Simulation summary

We ran LDA on La₃Sn in Pm3̄m and found that its DOS near E_F (about ±0.2 eV) is 1.300 states/eV per atom, its Fermi velocity averaged over the Fermi surface is 3.409 10⁵ m/s, its arithmetic mean of the Voigt and Reuss shear moduli is 26.33 GPa, its modulus of elasticity (Hill average) is 67.38 GPa, its single-crystal elastic constant C11 is 75.25 GPa and its single-crystal elastic constant C12 is 38.80 GPa.